{"formula": "SnCSi22", "sg": "Amm2", "xc": "PBEsol", "energy of mixing from SnSi11 and CSi11 in the Pmm2 structure [meV/atom]": 0.614}